First-principles data

- B1 Rb1 S2 [#167]: hybrid DFT (HSE06) theoretical band gap E_g 3.88 eV
- Ca2 Ga2 Sr1 [#139]: DFT-PBEsol theoretical band gap E_g 0.00 eV
- Au1 S4 V2(110) slab [#44], 9.2 Å film: DFT (r2SCAN) theoretical band gap E_g 0.00 eV
- Fe1 Ir2 Ni8(001) slab [#12], 10.9 Å film: hybrid DFT (HSE06) theoretical band gap E_g 0.00 eV